{"formula": "CaRuAs", "sg": "P6̄m2, No. 187", "xc": "PBEsol", "volume [Å³/atom]": 20.7}